DFT results

The initial uptake of RuO4 after the inhibitor N,N-dimethylaniline (100 Pa; a full layer wherever it stays) on bare Ru(0001) surface relative to amorphous SiO2 with 4.1 OH nm⁻² (precursor pressure of 10 Pa) was studied in transition-state theory on rev-vdW-DF2//r²SCAN+rVV10 (no better than guessing on published processes) (remark: this method missed its lab check on sticking probabilities; first steps on ideal surfaces, not a film's selectivity; one patch of a glass that a learned potential made; the limits are for a further step that takes 1 s or no time; the slab has a lower form; this approach missed its lab check on selectivity; uptake on Ru(0001) may be too high), where its lower bound on the orders of magnitude by which uptake is faster on Ru(0001) than on SiO2 at 150 °C equals 12.2, its lower bound on the orders of magnitude by which uptake is faster on Ru(0001) than on SiO2 at 250 °C equals 10.7, its lower bound on the orders of magnitude by which uptake is faster on Ru(0001) than on SiO2 at 350 °C equals 9.6, its upper end of the range of log10(rate on Ru(0001) / rate on SiO2) for uptake at 150 °C equals 24.7, its upper end of the range of log10(rate on Ru(0001) / rate on SiO2) for uptake at 250 °C equals 23.1 and its upper end of the range of log10(rate on Ru(0001) / rate on SiO2) for uptake at 350 °C equals 21.9.

Within HSE06 + transition-state theory with a kT/h prefactor, an O vacancy near the interface of SiO2 on both polar faces of 4H-SiC (0.9 Å into the amorphous SiO2 from interface 1, the Si face, (0001), of 4H-SiC against SiO2, total charge 0, reaction: Si-Si + H2 → Si-H + H-Si) (remark: one path at one site in one model; may include a change elsewhere in the stack; not checked against measurements) is found to have a log10 k_f (k_f in s⁻¹, ZPE-corrected) at 125 °C of -5.5, a log10 k_f (k_f in s⁻¹, ZPE-corrected) at 400 °C of 2.3, a common logarithm of the zero-point-corrected back-reaction rate in s⁻¹ at 125 °C of -17.0 and a common logarithm of the zero-point-corrected back-reaction rate in s⁻¹ at 400 °C of -4.5.

Within PBEsol, wurtzite AlN with Lu on 33.3% of the cation sites (stress-free, one quasi-random Al32Lu16N48 cell, uniform polarization reversal through the layered hexagonal structure) (remark: the same calculation in r2SCAN+rVV10 missed its lab check; real films switch at far lower fields) is found to have a forward intrinsic coercive field (maximum-slope estimate from the switching path) of 15.7 MV/cm and an intrinsic switching field from the maximum slope of the energy path, backward of 15.7 MV/cm.

Within r²SCAN + T-matrix and Boltzmann transport, interstitial F in ZnInGaO4 (space group R3m) (ordered model, charge -1, no free-carrier scattering, 1e20 defects/cm³, averaged over directions) (remark: this method missed its lab check on dopants that give free carriers; the defect's scattering is probably a little low; the real, disordered material conducts heat much less well) is found to have a LTC at 300 K with a 20 nm boundary MFP of 5.02 W/mK, a LTC at 300 K with a 100 nm boundary MFP of 8.61 W/mK and a LTC at 300 K with a 1000 nm boundary MFP of 14.5 W/mK.

As_{Hf} in baddeleyite-type hafnium oxide (net spin moment: 1 μB for charge -2, 0 μB for charge -3) was studied in HSE06 (remark: one charge is never the lowest (negative U); the same atoms are lower as another defect), where its ΔQ (-2/-3) equals 3.67 amu^½ Å and its largest atom displacement on changing charge state, -2/-3 equals 0.24 Å.

Within ωB97M-V//ωB97X-D3(BJ), gaseous IrH(acac)(NH2) (acac: acetylacetonate) is found to have a ground-state spin multiplicity of 1.

delta-AuSn (at the r2SCAN equilibrium geometry) was studied in LAK + Boltzmann transport with a constant mean free path (remark: not checked against measurements), where its three-axis-averaged transverse orbital Δρ/ρ(0) at Bℓ = 100 T nm (ℓ the mean free path) equals 0.81 %, its three-axis-averaged transverse orbital Δρ/ρ(0) at Bℓ = 1000 T nm (ℓ the mean free path) equals 30 %, its relative resistivity change from orbital motion in a longitudinal magnetic field, averaged over three axes at Bℓ = 100 T nm equals 0.41 % and its relative resistivity change from orbital motion in a longitudinal magnetic field, averaged over three axes at Bℓ = 1000 T nm equals 14 %.

the gas-phase dissociative electron attachment e⁻ + ZrCl3(OEt) → ZrCl2(OEt) + Cl⁻ was studied in PBE0-D3(BJ)//ωB97X-D3(BJ) (remark: not checked against measurements), where its thermodynamic threshold energy at 0 K equals 1.44 eV.

Within RPBE on rescaled rev-vdW-DF2 geometries, the In_Ir defect 0.8 Å beneath the Si-terminated (011) surface of IrSi (indexed with b < a < c, In off-site after relaxation) (remark: the same calculation in rev-vdW-DF2 missed its lab check on pure metals) is found to have a substitution energy of In for Ir (In referenced to gas-phase InH3 minus 3/2 H2, Ir to solid Ir) of -1.11 eV.

Within r²SCAN+rVV10, the band of the rock of CH3 bonded to N (the 3rd highest in wavenumber of 3 such; 2 modes per cell) at the reacting site before the step NMe2* + H* → HNMe2 (earlier: HNMe2 dissociates at a bond to H) on bare Ru(0001) (1.0 nm² cell) is found to have a contrib. of named motion to band of 75 %.

Within rev-vdW-DF2//r²SCAN+rVV10, the reaction [C2H3O2]* + Ru(EtCp)(dmpd) → dmpd* + [C2H3O2]Ru(EtCp) (Ru(EtCp)(dmpd) = (2,4-dimethylpentadienyl)(ethylcyclopentadienyl)ruthenium) at a full inhibitor layer of acetic acid (bound by AcOH + OH* → C2H3O2* + H2O; 3.4 per nm²), less one molecule per cell, on a-SiO2 slab with 4.1 surface OH per nm² (surface cell area 1.45 nm²) (remark: not checked against measurements; one patch of a glass that a learned potential made; the slab has a lower form) is found to have a reaction energy from the separated reactants to the separated products of 2.06 eV.

Within binary-encounter-Bethe (BEB) theory on Hartree-Fock orbitals with an ωB97M-V threshold, gaseous Sn(SiH3) (name: (silyl)tin) (remark: not checked against measurements) is found to have a σ_ion (total, electron impact, 8 eV) of 0.226 Å², a σ_ion (total, electron impact, 10 eV) of 1.30 Å², a σ_ion (total, electron impact, 12 eV) of 2.38 Å², a σ_ion (total, electron impact, 15 eV) of 4.02 Å², a σ_ion (total, electron impact, 20 eV) of 6.46 Å² and a σ_ion (total, electron impact, 30 eV) of 9.06 Å².